LAK on r2SCAN geometries run on amorphous In-Ga mixed oxide with a molar In-to-Ga ratio of 2:1, O atom (bonded to 2 In and 2 Ga; to 1 In and 2 Ga without the defect; 2.85 Å from the defect) at an O vacancy with one H 2.6 Å away (charge -1; as H on metal; the missing O was bonded to 2 In and 1 Ga; the metals nearest to the vacant site are In at 1.4 Å, In at 1.9 Å, Ga at 2.2 Å, In at 3.4 Å and In at 3.4 Å) (remark: such values missed their lab check; a learned potential made the glass; metals trap two of the electrons, and in HSE06 such forms are almost never as stable as charge +1) finished: ¹⁷O quadrupole coupling constant (C_Q) = 2.34 MHz
LAK on r2SCAN geometries run on amorphous In-Ga-Zn oxide (In:Ga:Zn = 3:1:2), O atom (neighbours Zn at 1.86 Å (which has 4 O), Zn at 1.95 Å (4 O), Zn at 1.99 Å (4 O), In at 2.45 Å (4 O); 3.61 Å from the defect) at an O vacancy with one H 2.1 Å away (charge -1; as H on metal; the missing O was bonded to 3 In; the metals nearest to the vacant site are In at 1.8 Å, In at 2.1 Å, In at 2.5 Å, In at 3.7 Å and In at 3.7 Å) (remark: such values missed their lab check; a learned potential made the glass; the structure isn't a minimum in HSE06; it may ionize in a larger cell; metals trap two of the electrons, and in HSE06 such forms are almost never as stable as charge +1) finished: ¹⁷O quadrupole coupling constant (C_Q) = 1.57 MHz, quadrupolar asymmetry parameter η_Q = 0.69
r2SCAN with semicore states run on amorphous Ga-Zn mixed oxide with a molar Ga-to-Zn ratio of 2:1, O atom (bonded to 3 Ga at 1.89 to 1.91 Å), pristine structure from quench run 4 (remark: such values missed their lab check; a learned potential made the glass) finished: ¹⁷O quadrupole coupling constant (C_Q) = 4.89 MHz
r²SCAN run on a-InGaZnO (In:Ga:Zn = 3:1:1), O atom (bonded to 3 In and 1 Ga; 3.04 Å from the defect) at interstitial H (charge -1; as a hydroxyl; nearest metals Ga at 2.5 Å, In at 2.7 Å, Ga at 2.7 Å, In at 2.9 Å and Ga at 3.1 Å) (remark: such values missed their lab check; a learned potential made the glass; it may ionize in a larger cell; metals trap two of the electrons, and in HSE06 such forms are almost never as stable as charge +1; includes a lasting rearrangement of the glass) finished: ¹⁷O quadrupole coupling constant (C_Q) = 1.85 MHz, quadrupolar asymmetry parameter η_Q = 0.62
LAK on r2SCAN geometries run on a-InGaZnO (In:Ga:Zn = 2:1:1), O atom (bonded to 1 In, 1 Ga and 2 Zn; 3.90 Å from the defect) at interstitial H (charge -1; as a hydroxyl; nearest metals Ga at 2.2 Å, Zn at 2.3 Å, In at 2.4 Å, In at 3.0 Å and In at 3.0 Å) (remark: such values missed their lab check; a learned potential made the glass; it may ionize in a larger cell; metals trap two of the electrons, and in HSE06 such forms are almost never as stable as charge +1) finished: ¹⁷O quadrupole coupling constant (C_Q) = 3.23 MHz
r²SCAN run on amorphous InGaZnO4, O atom (bonded to 2 In, 1 Ga and 1 Zn; 2.87 Å from the defect) at an O vacancy with one H 2.4 Å away (charge -1; as H on metal; the missing O was bonded to 3 In and 1 Ga; the metals nearest to the vacant site are Ga at 1.4 Å, In at 1.9 Å, In at 2.1 Å, In at 2.5 Å and Ga at 3.4 Å) (remark: such values missed their lab check; a learned potential made the glass; it may ionize in a larger cell; metals trap two of the electrons, and in HSE06 such forms are almost never as stable as charge +1; the sign means little, as η is near 1) finished: ¹⁷O quadrupole coupling constant (C_Q) = 2.10 MHz, quadrupolar asymmetry parameter η_Q = 0.93
LAK on r2SCAN geometries run on a-InGaZnO (In:Ga:Zn = 2:1:3), O atom (bonded to 4 In; 3.80 Å from the defect) at an O vacancy holding two H (charge 0; as two H on metals; the missing O was bonded to 3 In and 1 Zn; nearest metals In at 2.0 Å, Zn at 2.3 Å, In at 2.5 Å, In at 2.5 Å and Zn at 2.6 Å) (remark: such values missed their lab check; a learned potential made the glass) finished: ¹⁷O quadrupole coupling constant (C_Q) = -2.45 MHz
r²SCAN run on amorphous In-Ga-Zn oxide (In:Ga:Zn = 1:4:1), O atom (bonded to 1 In, 1 Ga and 1 Zn; 3.42 Å from the defect) at an O vacancy (charge +2; the missing O was bonded to 1 In and 2 Ga; nearest metals Ga at 2.1 Å, In at 2.1 Å, Ga at 2.6 Å, Ga at 3.0 Å and In at 3.5 Å) (remark: such values missed their lab check; a learned potential made the glass) finished: ¹⁷O quadrupole coupling constant (C_Q) = 4.74 MHz, quadrupolar asymmetry parameter η_Q = 0.83
r²SCAN run on amorphous In-Ga mixed oxide with a molar In-to-Ga ratio of 1:5, O atom (bonded to 1 In and 2 Ga; 2.90 Å from the defect) at interstitial H (charge +1; as a hydroxyl; nearest metals Ga at 2.4 Å, Ga at 2.6 Å, Ga at 2.9 Å, Ga at 2.9 Å and In at 3.1 Å) (remark: such values missed their lab check; a learned potential made the glass; includes a lasting rearrangement of the glass) finished: ¹⁷O quadrupole coupling constant (C_Q) = 4.67 MHz, quadrupolar asymmetry parameter η_Q = 0.54
HSE06 on r2SCAN geometries run on Ga2O3 in the amorphous state, O atom (bonded to 3 Ga; 3.03 Å from the defect) at an O vacancy holding one H (charge +1; as H on metal; the missing O was bonded to 3 Ga; nearest metals Ga at 1.9 Å, Ga at 2.0 Å, Ga at 2.4 Å, Ga at 2.8 Å and Ga at 3.6 Å) (remark: such values missed their lab check; a learned potential made the glass) finished: ¹⁷O quadrupole coupling constant (C_Q) = 7.53 MHz
r2SCAN with semicore states run on a-InGaZnO (In:Ga:Zn = 3:2:1), O atom (bonded to 2 In and 1 Ga at 1.86 to 2.16 Å), pristine structure from quench run 3 (remark: such values missed their lab check; a learned potential made the glass) finished: ¹⁷O quadrupole coupling constant (C_Q) = 4.94 MHz
HSE06 on r2SCAN geometries run on a-InGaZnO (In:Ga:Zn = 1:3:2), O atom (bonded to 1 In and 2 Zn; 3.79 Å from the defect) at interstitial H (charge -1; as a hydroxyl; nearest metals Ga at 2.4 Å, Ga at 2.7 Å, Ga at 2.7 Å, Zn at 2.7 Å and Zn at 2.7 Å) (remark: such values missed their lab check; a learned potential made the glass; metals trap two of the electrons, and in HSE06 such forms are almost never as stable as charge +1; includes a lasting rearrangement of the glass) finished: ¹⁷O quadrupole coupling constant (C_Q) = 5.77 MHz
LAK on r2SCAN geometries run on a-InGaZnO (In:Ga:Zn = 4:1:1), O atom (neighbours In at 2.08 Å (which has 4 O), In at 2.19 Å (5 O), In at 2.22 Å (5 O); 2.12 Å from the defect) at an O vacancy with one H 4.0 Å away (charge -1; as H on metal; the missing O was bonded to 4 In; the metals nearest to the vacant site are In at 1.7 Å, In at 1.9 Å, In at 2.0 Å, Zn at 3.7 Å and Ga at 3.8 Å) (remark: such values missed their lab check; a learned potential made the glass; metals trap two of the electrons, and in HSE06 such forms are almost never as stable as charge +1) finished: ¹⁷O quadrupole coupling constant (C_Q) = 5.50 MHz, quadrupolar asymmetry parameter η_Q = 0.15
HSE06 on r2SCAN geometries run on amorphous In-Zn mixed oxide with a molar In-to-Zn ratio of 1:2, O atom (bonded to 1 In and 3 Zn; 3.22 Å from the defect) at an O vacancy holding two H (charge +2; as one H on metal and a hydroxyl; the missing O was bonded to 1 In and 3 Zn; nearest metals Zn at 1.7 Å, In at 1.9 Å, Zn at 2.2 Å, Zn at 2.7 Å and In at 3.3 Å) (remark: such values missed their lab check; a learned potential made the glass) finished: ¹⁷O quadrupole coupling constant (C_Q) = 2.33 MHz
LAK on r2SCAN geometries run on amorphous In-Zn mixed oxide with a molar In-to-Zn ratio of 1:3, O atom (bonded to 1 In and 2 Zn; 3.21 Å from the defect) at an O vacancy holding one H (charge +1; as H on metal; the missing O was bonded to 1 In and 3 Zn; nearest metals Zn at 2.0 Å, Zn at 2.1 Å, In at 2.4 Å, Zn at 2.8 Å and Zn at 3.4 Å) (remark: such values missed their lab check; a learned potential made the glass) finished: ¹⁷O quadrupole coupling constant (C_Q) = 4.00 MHz
LAK on r2SCAN geometries run on amorphous In-Ga mixed oxide with a molar In-to-Ga ratio of 3:1, O atom (bonded to 3 In and 1 Ga at 1.82 to 2.35 Å), pristine structure from quench run 5 (remark: such values missed their lab check; a learned potential made the glass) finished: ¹⁷O quadrupole coupling constant (C_Q) = -2.78 MHz
r2SCAN with semicore states run on amorphous Ga-Zn oxide (Ga:Zn = 1:5), O atom (bonded to 1 Ga and 2 Zn at 1.79 to 2.00 Å), defect-free, quenched sample 4 (remark: such values missed their lab check; a learned potential made the glass) finished: ¹⁷O quadrupole coupling constant (C_Q) = 5.17 MHz
HSE06 on r2SCAN geometries run on amorphous Ga-Zn oxide (Ga:Zn = 5:1), O atom (bonded to 3 Ga; 3.03 Å from the defect) at an O vacancy (charge 0; the missing O was bonded to 3 Ga; nearest metals Ga at 1.5 Å, Ga at 1.8 Å, Ga at 2.4 Å, Zn at 3.2 Å and Ga at 3.5 Å) (remark: such values missed their lab check; a learned potential made the glass) finished: ¹⁷O quadrupole coupling constant (C_Q) = 6.08 MHz
HSE06 on r2SCAN geometries run on amorphous In2O3, O atom (bonded to 4 In; 3.30 Å from the defect) at an O vacancy holding one H (charge +1; as H on metal; the missing O was bonded to 4 In; nearest metals In at 2.0 Å, In at 2.4 Å, In at 2.5 Å, In at 2.6 Å and In at 3.4 Å) (remark: such values missed their lab check; a learned potential made the glass) finished: ¹⁷O quadrupole coupling constant (C_Q) = -1.49 MHz
r²SCAN run on amorphous In-Ga-Zn oxide (In:Ga:Zn = 5:1:6), O atom (bonded to 4 Zn; 2.39 Å from the defect) at an O vacancy with one H 3.3 Å away (charge -1; as H on metal; the missing O was bonded to 2 In and 2 Zn; the metals nearest to the vacant site are In at 1.6 Å, Zn at 1.8 Å, Zn at 2.0 Å, Zn at 2.3 Å and Zn at 3.6 Å) (remark: such values missed their lab check; a learned potential made the glass; it may ionize in a larger cell; metals trap two of the electrons, and in HSE06 such forms are almost never as stable as charge +1) finished: ¹⁷O quadrupole coupling constant (C_Q) = 1.49 MHz, quadrupolar asymmetry parameter η_Q = 0.50
HSE06 on r2SCAN geometries run on amorphous In-Ga mixed oxide with a molar In-to-Ga ratio of 1:2, O atom (bonded to 3 Ga; 3.84 Å from the defect) at interstitial H (charge -1; as a hydroxyl; nearest metals Ga at 2.5 Å, Ga at 2.6 Å, In at 2.6 Å, Ga at 2.8 Å and In at 2.8 Å) (remark: such values missed their lab check; a learned potential made the glass; metals trap two of the electrons, and in HSE06 such forms are almost never as stable as charge +1; includes a lasting rearrangement of the glass) finished: ¹⁷O quadrupole coupling constant (C_Q) = 4.98 MHz
r²SCAN run on amorphous Ga-Zn mixed oxide with a molar Ga-to-Zn ratio of 1:1, O atom (bonded to 2 Ga and 2 Zn; to 2 Ga and 1 Zn without the defect; 2.53 Å from the defect) at an O vacancy (charge 0; the missing O was bonded to 2 Ga and 1 Zn; nearest metals Ga at 1.2 Å, Ga at 1.6 Å, Zn at 2.1 Å, Zn at 2.8 Å and Ga at 3.2 Å) (remark: such values missed their lab check; a learned potential made the glass) finished: ¹⁷O quadrupole coupling constant (C_Q) = 2.97 MHz, quadrupolar asymmetry parameter η_Q = 0.83
LAK on r2SCAN geometries run on a-InGaZnO (In:Ga:Zn = 1:2:1), O atom (bonded to 2 Ga and 1 Zn; 2.52 Å from the defect) at interstitial H (charge -1; as a hydroxyl; nearest metals Zn at 2.3 Å, Zn at 2.4 Å, Zn at 2.6 Å, Ga at 2.8 Å and Ga at 3.5 Å) (remark: such values missed their lab check; a learned potential made the glass; metals trap two of the electrons, and in HSE06 such forms are almost never as stable as charge +1; includes a lasting rearrangement of the glass) finished: ¹⁷O quadrupole coupling constant (C_Q) = 4.04 MHz
r²SCAN run on amorphous In-Zn oxide (In:Zn = 1:1), O atom (bonded to 4 In; 3.17 Å from the defect) at an O vacancy holding one H (charge +1; as H on metal; the missing O was bonded to 3 In and 1 Zn; nearest metals Zn at 1.8 Å, In at 2.2 Å, In at 2.3 Å, In at 2.8 Å and In at 2.9 Å) (remark: such values missed their lab check; a learned potential made the glass) finished: ¹⁷O quadrupole coupling constant (C_Q) = -3.49 MHz, quadrupolar asymmetry parameter η_Q = 0.48
LAK on r2SCAN geometries run on a-InGaZnO (In:Ga:Zn = 5:1:3), O atom (bonded to 2 In and 1 Ga; 3.46 Å from the defect) at an O vacancy with one H 2.4 Å away (charge -1; as H on metal; the missing O was bonded to 2 In, 1 Ga and 1 Zn; the metals nearest to the vacant site are In at 1.5 Å, In at 1.8 Å, Zn at 2.6 Å, Ga at 2.9 Å and Zn at 3.7 Å) (remark: such values missed their lab check; a learned potential made the glass; it may ionize in a larger cell; metals trap two of the electrons, and in HSE06 such forms are almost never as stable as charge +1) finished: ¹⁷O quadrupole coupling constant (C_Q) = 5.19 MHz
HSE06 on r2SCAN geometries run on amorphous In-Ga mixed oxide with a molar In-to-Ga ratio of 1:1, O atom (bonded to 1 In and 2 Ga; 3.51 Å from the defect) at an O vacancy with one H 2.6 Å away (charge -1; as H on metal; the missing O was bonded to 2 In and 1 Ga; the metals nearest to the vacant site are Ga at 1.6 Å, In at 1.9 Å, In at 2.0 Å, Ga at 3.6 Å and In at 3.7 Å) (remark: such values missed their lab check; a learned potential made the glass; metals trap two of the electrons, and in HSE06 such forms are almost never as stable as charge +1) finished: ¹⁷O quadrupole coupling constant (C_Q) = 5.61 MHz
LAK on r2SCAN geometries run on amorphous In-Zn mixed oxide with a molar In-to-Zn ratio of 2:1, O atom (bonded to 2 In and 2 Zn; 3.69 Å from the defect) at interstitial H (charge -1; as H on metal; nearest metals In at 1.7 Å, Zn at 1.8 Å, In at 2.1 Å, In at 3.3 Å and In at 3.4 Å) (remark: such values missed their lab check; a learned potential made the glass; usually not the lowest form at this charge) finished: ¹⁷O quadrupole coupling constant (C_Q) = 1.96 MHz
LAK on r2SCAN geometries run on a-InGaZnO (In:Ga:Zn = 10:1:1), O atom (bonded to 4 In; 3.90 Å from the defect) at an O vacancy with one H 3.6 Å away (charge -1; as H on metal; the missing O was bonded to 3 In and 1 Zn; the metals nearest to the vacant site are In at 1.7 Å, In at 2.0 Å, In at 2.3 Å, In at 3.5 Å and In at 3.9 Å) (remark: such values missed their lab check; a learned potential made the glass; it may ionize in a larger cell; metals trap two of the electrons, and in HSE06 such forms are almost never as stable as charge +1) finished: ¹⁷O quadrupole coupling constant (C_Q) = 1.49 MHz
HSE06 on r2SCAN geometries run on amorphous In-Zn oxide (In:Zn = 5:1), O atom (bonded to 4 In; 3.92 Å from the defect) at an O vacancy holding one H (charge -1; as H on metal; the missing O was bonded to 3 In; nearest metals In at 1.8 Å, In at 2.1 Å, In at 2.4 Å, In at 3.4 Å and In at 3.6 Å) (remark: such values missed their lab check; a learned potential made the glass; it may ionize in a larger cell; metals trap two of the electrons, and in HSE06 such forms are almost never as stable as charge +1) finished: ¹⁷O quadrupole coupling constant (C_Q) = 2.27 MHz
LAK on r2SCAN geometries run on amorphous In-Ga-Zn oxide (In:Ga:Zn = 2:3:1), O atom (neighbours Ga at 1.88 Å (which has 4 O), In at 2.05 Å (5 O), In at 2.36 Å (7 O), In at 2.44 Å (6 O); 2.31 Å from the defect) at an O vacancy (charge +2; the missing O was bonded to 3 In and 1 Ga; nearest metals In at 2.4 Å, In at 2.4 Å, In at 2.5 Å, Ga at 2.6 Å and Ga at 2.6 Å) (remark: such values missed their lab check; a learned potential made the glass; includes a lasting rearrangement of the glass) finished: ¹⁷O quadrupole coupling constant (C_Q) = -2.15 MHz, quadrupolar asymmetry parameter η_Q = 0.80
r²SCAN run on a-InGaZnO (In:Ga:Zn = 1:3:6), O atom (bonded to 1 In and 2 Zn; 3.95 Å from the defect) at two interstitial H from a split H2 (charge 0; as one H on metal and a hydroxyl; the metals nearest to either H are Zn at 1.7 Å, Zn at 1.8 Å, Ga at 2.3 Å, Zn at 2.5 Å and In at 2.7 Å) (remark: such values missed their lab check; a learned potential made the glass) finished: ¹⁷O quadrupole coupling constant (C_Q) = 1.89 MHz, quadrupolar asymmetry parameter η_Q = 0.73
r²SCAN run on a-InGaZnO (In:Ga:Zn = 1:1:2), O atom (bonded to 2 In and 1 Zn; 2.88 Å from the defect) at two interstitial H from a split H2 (charge 0; as one H on metal and a hydroxyl; the metals nearest to either H are Zn at 1.6 Å, Zn at 2.5 Å, In at 2.6 Å, In at 2.6 Å and In at 2.8 Å) (remark: such values missed their lab check; a learned potential made the glass) finished: ¹⁷O quadrupole coupling constant (C_Q) = 6.17 MHz, quadrupolar asymmetry parameter η_Q = 0.25